First-principles data

Calculations on monoclinic Al1 La1 Se2 (space group P2₁, no. 4) with r2SCAN+D3(BJ) yield an electron band mass of 0.52 m_0.

Calculations on orthorhombic Al3 As2 P1 (space group Imm2, no. 44) with PBEsol (remark: doubtful) yield an electron band mass of 0.31 m_0.

With PBEsol, we obtain for hexagonal Au1 O2 Rh1 (space group P6₃/mmc, no. 194) an electron band mass of 0.52 m_0.

Calculations on triclinic Lu2 Nb2 O5 S3 (space group P1, no. 1) with r2SCAN (remark: doubtful) yield an electron band mass of 1.70 m_0.

With HLE16, we obtain for monoclinic Ag1 Au2 Cl6 K3 (space group C2/m, no. 12) an electron band mass of 0.99 m_0.

With r2SCAN, we obtain for cubic I1 Li6 N1 O5 (space group F4̄3m, no. 216) an electron band mass of 0.88 m_0.

With r2SCAN, we obtain for rhombohedral Cs1 S2 Sc1 (space group R3̄m, no. 166) an electron band mass of 0.54 m_0.

With rev-vdW-DF2, we obtain for monoclinic Ca1 Hf1 Li2 Se5 Sr1 (space group Cm, no. 8) an electron band mass of 0.40 m_0.